Calculated properties

- CdZnW2O8 (P2), -1.5% biaxial strain in the (010) plane: PBEsol longest distance from Zn to its first shell of neighbours 2.334 Å, strain normal to the (010) plane 1.894 %
- monoclinic MnZnTe2 (Cm), biaxially strained by -0.75% in the (010) plane: PBE longest distance from Zn to its first shell of neighbours 2.678 Å, strain normal to the (010) plane 0.657 %
- Cu2ZnSnS3Se (P1), +2.4% uniaxial strain along [010]: r2SCAN longest distance from Zn to its first shell of neighbours 2.453 Å, mean transverse strain -0.908 %
- orthorhombic Zn7S6Se (Imm2), biaxially strained by -1.5% in the (001) plane: r2SCAN longest distance from Zn to its first shell of neighbours 2.428 Å, strain normal to the (001) plane 1.737 %
- ZnHgSSe (Pmm2), +1.5% biaxial strain in the (001) plane: r2SCAN longest distance from Zn to its first shell of neighbours 2.466 Å, strain normal to the (001) plane -2.008 %
- orthorhombic ZnB4Ge (Pmmm), under an applied pressure of 3 GPa: PBEsol longest distance from Zn to its first shell of neighbours 2.469 Å, change in volume -2.068 %